Simulation summary

r2SCAN+rVV10 predicts that a rocksalt SrO/BaO (001) superlattice (period of 1 + 1 cation planes, relaxed to zero stress) (remark: not checked against measurements) has an energy relative to 0.5 rock-salt SrO + 0.5 rock-salt BaO of 106.5 meV per formula unit.